DFT results

According to an optimally tuned hybrid (PBE-based, with a spin-orbit correction), kesterite Ag2GeS4Zn has a computed excess of the least direct gap over the band gap, by the optimally tuned hybrid of 0.00 eV.
According to an optimally tuned hybrid (PBE-based, with a spin-orbit correction), BiNa3O4 (No. 13) has a computed excess of the least direct gap over the band gap, by the optimally tuned hybrid of 0.15 eV.
At the an optimally tuned hybrid (PBE-based, with a spin-orbit correction) level, α-GeSe (Pnma) shows a computed excess of the least direct gap over the band gap, by the optimally tuned hybrid of 0.36 eV.
At the an optimally tuned hybrid (PBE-based) level, MgO (Fm-3m) shows a computed excess of the least direct gap over the band gap, by the optimally tuned hybrid of 0.00 eV, a tuned share of exact exchange at short range of 34.4 % and a spread of the Wannier function that it's tuned on of 0.88 Å².
At the an optimally tuned hybrid (PBE-based, with a spin-orbit correction) level, BeSiAs2 (P-4m2) shows a computed excess of the least direct gap over the band gap, by the optimally tuned hybrid of 0.27 eV.
According to an optimally tuned hybrid (PBE-based, with a spin-orbit correction), ordered Ga0.5Al0.5Sb (No. 115) has a computed excess of the least direct gap over the band gap, by the optimally tuned hybrid of 0.16 eV.
According to an optimally tuned hybrid (PBE-based, with a spin-orbit correction), Ir8Li3Si8Ta5Ti3 (No. 160) has a computed excess of the least direct gap over the band gap, by the optimally tuned hybrid of 0.00 eV.
At the an optimally tuned hybrid (PBE-based, with a spin-orbit correction) level, SSnSr3 (No. 62) shows a computed excess of the least direct gap over the band gap, by the optimally tuned hybrid of 0.00 eV.
According to an optimally tuned hybrid (PBE-based, with a spin-orbit correction), BeGa2N4Si (No. 33) has a computed excess of the least direct gap over the band gap, by the optimally tuned hybrid of 0.00 eV.
At the an optimally tuned hybrid (PBE-based, with a spin-orbit correction) level, thorium titanate (No. 162) shows a computed excess of the least direct gap over the band gap, by the optimally tuned hybrid of 0.13 eV.
According to an optimally tuned hybrid (PBE-based, with a spin-orbit correction), Be2Lu2O7Si (No. 113) has a computed excess of the least direct gap over the band gap, by the optimally tuned hybrid of 0.00 eV.
At the an optimally tuned hybrid (PBE-based, with a spin-orbit correction) level, ilmenite-type sodium bismuthate shows a computed excess of the least direct gap over the band gap, by the optimally tuned hybrid of 0.09 eV.